Q: What does r²SCAN+D3(BJ)-ATM give for a (11-20)-oriented Zr3MoAl2N2 surface [#156] (t_film = 6.4 Å)?
A: The surface formation energy is 2.02 J m-2.

Task: estimate the HSE06 result for a (11-20)-oriented SrGeTeO6 surface [#149] (t_film = 5.1 Å).
Answer: surface formation energy 0.99 J m-2

Task: estimate the r²SCAN+rVV10 result for the (100) surface of Rb2MgHF3 [Immm] (8.1 Å film).
Answer: surface formation energy 0.48 J m-2

Q: What does PBEsol+D3(BJ) give for a (100)-oriented AgCu2Al surface [#59] (t_film = 8.6 Å) (remark: doubtful: it includes the strain energy of another functional's geometry)?
A: The surface formation energy is 2.11 J m-2.

Task: estimate the HSE06 result for the (110) surface of La5CS4 [I4/m] (6.4 Å film) (remark: doubtful: it includes the strain energy of another functional's geometry).
Answer: surface formation energy 0.80 J m-2

Task: estimate the PBEsol result for the (010) surface of Hf2ZrCoCu2Al3 [Amm2] (16.7 Å film).
Answer: surface formation energy 2.21 J m-2

Q: What does PBEsol give for a (110)-oriented Fe5WSi4 surface [#123] (t_film = 5.8 Å)?
A: The surface formation energy is 2.59 J m-2.

Q: What does CHGNet 0.3.0 (machine-learned potential) give for a (110)-oriented Gd2AgZn surface [#123] (t_film = 10.1 Å)?
A: The surface formation energy is 0.54 J m-2.

Task: estimate the HSE06 result for a (10-10)-oriented MgCuSb surface [#186] (t_film = 15.0 Å) (remark: doubtful: it includes the strain energy of another functional's geometry).
Answer: surface formation energy 0.87 J m-2

Q: What does optPBE-vdW give for a (11-20)-oriented SrAu2AgZn2 surface [#164] (t_film = 4.5 Å) (remark: doubtful: it includes the strain energy of another functional's geometry)?
A: The surface formation energy is 0.78 J m-2.

Q: What does PBEsol give for a (10-10)-oriented AcOH surface [#166] (t_film = 6.0 Å)?
A: The surface formation energy is 1.11 J m-2.

Q: What does r2SCAN give for a (101)-oriented Sc5Au4In surface [#123] (t_film = 6.6 Å)?
A: The surface formation energy is 1.42 J m-2.

Task: estimate the r2SCAN result for a (100)-oriented MgPt2In surface [#139] (t_film = 6.2 Å).
Answer: surface formation energy 1.29 J m-2

Task: estimate the HSE06 result for a (11-20)-oriented PdPt2NiGe2 surface [#156] (t_film = 6.0 Å) (remark: doubtful: it includes the strain energy of another functional's geometry).
Answer: surface formation energy 1.53 J m-2

Task: estimate the PET-OMAD-S (machine-learned potential) result for the (001) surface of NbRh [P21/m] (9.7 Å film).
Answer: surface formation energy 2.19 J m-2

Q: What does GAM give for a (100)-oriented LaPtAuAl2 surface [#129] (t_film = 8.7 Å) (remark: doubtful: it includes the strain energy of another functional's geometry)?
A: The surface formation energy is 1.16 J m-2.

Task: estimate the MS1 result for a (100)-oriented Cu2SnS3 surface [#36] (t_film = 17.0 Å) (remark: doubtful: it includes the strain energy of another functional's geometry).
Answer: surface formation energy 0.18 J m-2

Task: estimate the HSE06 result for the (001) surface of YIrO4 [P21/c] (10.8 Å film) (remark: doubtful: it includes the strain energy of another functional's geometry).
Answer: surface formation energy 1.22 J m-2

Task: estimate the r2SCAN result for a (100)-oriented Cs2NiPo2 surface [#71] (t_film = 7.9 Å).
Answer: surface formation energy 0.36 J m-2

Q: What does HSE06 give for a (11-20)-oriented MgCdZnSe3 surface [#156] (t_film = 4.2 Å)?
A: The surface formation energy is 0.29 J m-2.

Q: What does HSE06 give for a (110)-oriented YRhPdZn surface [#216] (t_film = 9.1 Å) (remark: doubtful: it includes the strain energy of another functional's geometry)?
A: The surface formation energy is 1.13 J m-2.

Task: estimate the HSE06 result for a (100)-oriented Sc2Pt2Ga surface [#71] (t_film = 6.3 Å) (remark: doubtful: it includes the strain energy of another functional's geometry).
Answer: surface formation energy 1.67 J m-2

Q: What does MACE-MPA-0 (machine-learned potential) give for a (010)-oriented Sr2UCu2S5 surface [#12] (t_film = 5.9 Å)?
A: The surface formation energy is 0.73 J m-2.

Q: What does r2SCAN give for a (010)-oriented HfCo6Ga5 surface [#65] (t_film = 6.1 Å) (remark: doubtful)?
A: The surface formation energy is 1.52 J m-2.